DFT results

formula, system, theory, remark, result
"thermal ALD of NiSi2 on Si-terminated NiSi2(111) from NiCp2, then SiH3Cl", "doses: 10 Pa for 2 s then 100 Pa for 10 s, with 5 s purges", a mean-field microkinetic model on rev-vdW-DF2 (worse than guessing on published processes), "this model missed its lab check; growth from the precursor alone may be false; the model has no sink for the precursor's carbon, so any that stays limits growth; some by-products' volatility is assumed; saturation is unsure, as dense layers rebuild the surface; self-limited growth", "net GPC (Ni, 400 °C) 3.9 atoms/nm²; net GPC (Si, 400 °C) 7.8 atoms/nm²"
"thermal ALD of NiSi on Ni/Si-terminated NiSi(111) from Ni(Me-amd)2, then SiCl4, then H2", "doses: 10 Pa for 2 s then 100 Pa for 10 s then 100 Pa for 10 s, with 5 s purges, Me-amd: N,N'-dimethylacetamidinate", a mean-field microkinetic model on r2SCAN+rVV10//rev-vdW-DF2 (worse than guessing on published processes), "this model missed its lab check; growth from the precursor alone may be false; the precursor already loosens a ligand as it lands; the model has no sink for the precursor's carbon, so any that stays limits growth; no growth of NiSi, with solid C favoured; that may be false, as this functional puts deposition too far uphill; not yet steady", "net GPC (Ni, 100 °C) 0.029 atoms/nm²; net GPC (Si, 100 °C) 0.00 atoms/nm²"
"thermal ALD of Ni2Si on Ni-terminated δ-Ni2Si(100) (axes b < a < c) from NiCp(NO), then SiH4, then H2", "doses: 10 Pa for 2 s then 100 Pa for 10 s then 100 Pa for 10 s, with 5 s purges", a mean-field microkinetic model on optB88-vdW//rev-vdW-DF2 (worse than guessing on published processes), "this model missed its lab check; the precursor already loosens a ligand as it lands; the model has no sink for the precursor's carbon, so any that stays limits growth; saturation is unsure, as dense layers rebuild the surface; self-limited growth, off the film's composition, with solid SiC favoured", "net GPC (Ni, 200 °C) 6.0 atoms/nm²; net GPC (Si, 200 °C) 12 atoms/nm²; net GPC (Ni, 300 °C) 6.2 atoms/nm²; net GPC (Si, 300 °C) 12 atoms/nm²"